First-principles data

monoclinic zirconium(IV) oxide, lanthanum–niobium complex (La_Zr–Nb_Zr), charge +1, spin 1/2, about C1 symmetry, nucleus: Zr with 7 O at 2.01 to 2.50 Å, 2.21 Å from the atom with the most spin; DFT-HSE06 (remark: a lower, rearranged state exists; the isotropic part is numerically unsure by about 3 MHz; the isotropic part lacks core polarization); isotropic ⁹¹Zr HFCC 16.4 MHz
HfZrO4 (Pc), N on O's site next to Sc on Hf's site, polar orthorhombic phase, Hf and Zr in alternate (001) planes, charge +1, spin 1/2, on the O site with 2 Hf and 1 Zr at a mean 2.11 Å, about C1 symmetry, nucleus: Zr with 6 O at 2.04 to 2.24 Å and 1 N at 2.21 Å, 2.21 Å from the atom with the most spin; PBEsol on HSE06 geometries (remark: the isotropic part is numerically unsure by about 3 MHz; the isotropic part lacks core polarization); isotropic ⁹¹Zr HFCC 6.49 MHz